Q: What does r2SCAN+rVV10 with HSE06 band edges give for Pm-3m BaZrO3(110) on Pbam Bi2Al4O9(100)?
A: The valence offset (film less substrate) is -0.299 eV and the conduction offset (film less substrate) is 0.520 eV.

Q: What does r2SCAN with HSE06 band edges give for the SnZn/amorphous ZrO2 interface (remark: a learned potential made the glass; doubtful)?
A: The hole barrier is 3.87 eV.